formula; space group; case; method; remark; result
a-InGaO (In:Ga = 2:1); -; "In atom (bonded to 5 O; 3.58 Å from the defect) at an O vacancy holding two H (charge +2; as one H on metal and a hydroxyl; the missing O was bonded to 4 In; nearest metals In at 2.1 Å, In at 2.2 Å, In at 2.5 Å, In at 2.6 Å and Ga at 3.6 Å)"; HSE06 on r2SCAN geometries; "such values missed their lab check, which had only other elements; a learned potential made the glass"; ¹¹⁵In quadrupolar coupling constant C_Q 194 MHz
interstitially incorporated Ga in amorphous Ta2O5; -; charge state q = +3, lowest-energy site per supercell, averaged over supercells; r²SCAN; "this method missed its lab check; a learned potential made the glass"; minimum interatomic distance to Ga 1.82 Å
3C-CSi; -; Zn-on-Si substitution, spin magnetic moments of 2 and 1 μB in charge states 0 and -1, respectively; DD-r2SCAN; "the carrier changes its orbital on the way; such barriers missed their lab check, and real ones can be far lower"; "Marcus barrier height for electron trapping at the defect with charge 0 1.32 eV; Marcus barrier height for hole trapping at the defect with charge -1 0.29 eV"
(101)-oriented alpha-cristobalite SiO2 with 4.9 Q3 Si-OH surface sites per nm²; -; band of the Si-O stretch of O bonded to Mg and Si (one mode per cell) at the reacting site after the step Mg-O-H* + Hf(NMe2)4 → Mg-O-Hf(NMe2)3* + HNMe2 (earlier: MgCp2 binds at O-H and loses Cp as CpH, then H2O replaces the grafted group's Cp with OH, releasing CpH), 1.6 nm² surface cell; rev-vdW-DF2; "such values missed their lab check in r2SCAN+rVV10; the product may have lower forms"; vibrational frequency in the harmonic approximation 1078 cm-1
alpha-GaN; -; pair made of a Fe-on-Ga substitution and an O-on-N substitution, charge 0, spin 2, about Cs symmetry, nucleus: Ga with 4 N at 1.92 to 1.96 Å, 3.12 Å from the atom with the most spin, mean of 2 alike; r2SCAN on HSE06 geometries; "the isotropic part lacks core polarization; in a test radical the isotropic part was over 25% off the all-electron value"; "⁶⁹Ga isotropic hyperfine coupling 11.5 MHz; axial hyperfine coupling constant b of ⁶⁹Ga (with A∥ = a + 2b) 0.89 MHz"
3C-GaP; -; pair made of a Zn-on-Ga substitution and a P vacancy defect, charge +1, spin 1/2, about C3v symmetry, nucleus: Ga with 4 P at 2.36 to 2.39 Å, 3.68 Å from the atom with the most spin, mean of 6 alike; PBEsol on HSE06 geometries; "this charge is never the stable one; the isotropic part lacks core polarization"; "⁶⁹Ga isotropic hyperfine coupling 32.2 MHz; axial hyperfine coupling constant b of ⁶⁹Ga (with A∥ = a + 2b) 1.67 MHz"
clean ZrN(100); -; "etch step *NH2 + *NH → *N + NH3(g) (NH3 forming from NH2 and a neighbouring NH; once the site has reacted with 3 HF), 1.36 nm² supercell"; r2SCAN+rVV10; "not checked against measurements; a higher saddle may lie on the way; its electronic state is in doubt; the initial surface may have a lower form; the saddle covers only a later part of the step"; E_a 0.64 eV
a Si vacancy with added 3 H near the interface of nitrided SiO2 on 4H-SiC(11-20); -; 2.2 Å into the 4H-SiC from interface 1; r²SCAN; "one site in one model; a nearby site is lower; a lower state of another sort isn't counted; not checked against measurements"; binding energy (positive if bound) relative to 3 free H atoms (Fermi level at the CBM of 4H-SiC) 11.65 eV
amorphous In-Zn oxide (In:Zn = 5:1); -; "O atom (bonded to 4 In; to 3 In without the defect; 2.77 Å from the defect) at an O vacancy holding one H (charge +1; as H on metal; the missing O was bonded to 3 In; nearest metals In at 2.0 Å, In at 2.0 Å, In at 2.2 Å, Zn at 3.3 Å and In at 3.6 Å)"; LAK on r2SCAN geometries; "such values missed their lab check; a learned potential made the glass; the sign means little, as η is near 1"; NQCC C_Q for ¹⁷O 2.15 MHz
a-GaZnO (Ga:Zn = 1:1); -; "Ga atom (bonded to 5 O; 3.38 Å from the defect) at an O vacancy holding one H (charge -1; as H on metal; the missing O was bonded to 2 Ga and 1 Zn; nearest metals Ga at 1.8 Å, Ga at 1.8 Å, Zn at 2.4 Å, Zn at 3.0 Å and Zn at 3.3 Å)"; LAK on r2SCAN geometries; "such values missed their lab check; a learned potential made the glass; metals trap two of the electrons"; quadrupole interaction constant C_Q of the ⁷¹Ga nucleus -20.8 MHz
tetragonal O3SrTi; I4/mcm; vanadium-on-Ti substitution, spin magnetic moments of 1 and 2 μB in charge states 0 and -1, respectively; HSE06; "the carrier changes its orbital on the way; depends on the cell's size; may include a distortion of the host itself; such barriers missed their lab check, and real ones can be far lower"; "classical electron capture barrier at charge 0 from the configuration coordinate diagram 0.02 eV; Marcus barrier height for electron trapping at the defect with charge 0 0.02 eV; Marcus barrier height for hole trapping at the defect with charge -1 0.51 eV"
amorphous Ga-Zn oxide (Ga:Zn = 5:1); -; O atom (neighbours Ga at 1.83 Å (which has 4 O), Zn at 1.91 Å (4 O), Ga at 1.91 Å (5 O)), defect-free, quenched sample 3, 1 eV broadening, energy scale calibrated to ZnO's measured peak; LAK with a full core hole on r2SCAN geometries; "not checked against measurements; a learned potential made the glass"; "absolute height of the 1st of 3 peaks in the oxygen K-edge absorption spectrum 0.97 Mb; oxygen K-edge photoabsorption cross section at peak 2 of 3 0.56 Mb; maximum cross-section of the 3rd of 3 peaks in the O K-edge absorption spectrum 0.47 Mb"
an O vacancy near the interface of orthorhombic HfO2(100) on amorphous Al2O3; -; 2.8 Å into the orthorhombic HfO2 from interface 2, at a site bonded to 4 Hf; HISS; "one site in one model; a metastable level in HSE06; the same calculation in HSE06 missed its lab check"; position of the +1/0 level above the valence-band top of orthorhombic HfO2 4.37 eV
Ca- and Nb-codoped o-HfO2 (Pca2₁), Ca at 6.25% and Nb at 12.5% of the cation sublattice; -; zero stress, single Hf26Nb4Ca2O64 SQS, lowest-energy unconstrained switching path found, 32 f.u. reversed; LDA; not checked against measurements; ferroelectric switching barrier 42.4 meV per formula unit
HfO2 + 6.25 at.% Nd (cation basis), orthorhombic Pbca, antipolar, with 1.56% of O sites empty to balance the dopant charge; -; in-plane lattice fixed to the polar phase's (111) plane at -2% biaxial strain, most stable orientation of this phase, one Hf30Nd2O63 special quasirandom structure; r²SCAN; not checked against measurements; energy above the polar Pca2_1 film -5.9 meV per formula unit
near-interface N_O in an a-SiO2/a-InGaZnO4 stack; -; within non-crystalline InGaZnO4, 3.0 Å from interface no. 1; TASK; "one site in one model; a metastable level in HSE06; the glass itself may hold the carrier; includes a wider rearrangement of the stack; an unsure charge correction; the same calculation in HSE06 missed its lab check"; +5/+4 trap level above the valence band edge of amorphous InGaZnO4 2.46 eV